Computed values

RbNaDy2O4 (P63/mmc) | PBEsol (remark: 4f moments left out) | net spin moment 0.00 μB per atom
1T-VSe2 | r2SCAN+rVV10 | ΔE_f -0.84 eV atom⁻¹